compound	symmetry	case	theory	remark	result
[Fe(NO3)(OH)(H2O)4] in aqueous solution	-	octahedral, quintet, ligand bound by 1 O; ligand, in any protonation state: nitrate	ωB97M-V/SMD//B3LYP-D4 with 12 explicit outer waters	-	total intrinsic atomic orbital charge on the outer waters 0.04 e
dried amorphous SiO2, with strained, exposed Si and 1.4 free OH per nm²	-	C atom (bonded to 3 H and N; one of 4 alike) of intact adsorbed Zr(NEtMe)4, coverage 0.69 per nm²	PBEsol ΔSCF on r2SCAN+rVV10 geometries	not checked against measurements; one small patch, and a learned potential made the glass; the surface is metastable, as it has a lower form; at best metastable, as a reacted form is lower	core-level C 1s binding-energy shift (relative to C bonded to 3 H and N in gaseous Zr(NEtMe)4, a mean over 4 such atoms) 0.29 eV
cubic CSi	F-43m, #216	Nb substituting for Si at the Si core of a 30° Shockley partial, Burgers vector 1/6⟨112⟩, line along ⟨110⟩, glide plane (111), core structure: glide set, with its core atoms paired along the line, one defect per 12.3 Å of line	DFT-r2SCAN	this method missed its lab check in Si	binding energy to the dislocation (positive if they attract, charge +1) 0.73 eV
wurtzite AlN	-	Ge–Ge complex (Ge_Al–Ge_Al), charge -1, spin 1/2, about Cs symmetry, nucleus: N with 3 Al at 1.87 to 1.91 Å and 1 Ge at 2.01 Å, 2.01 Å from the atom with the most spin, mean of 2 alike	DD-PBE0 on HSE06 geometries	this charge is never the stable one	isotropic ¹⁴N hyperfine coupling a 63.5 MHz; axial ¹⁴N hyperfine coupling b (A∥ = a + 2b) 4.67 MHz; quadrupole coupling eQVzz/h of ¹⁴N 1.37 MHz; net spin on the atom (in its Voronoi cell) 0.113 electrons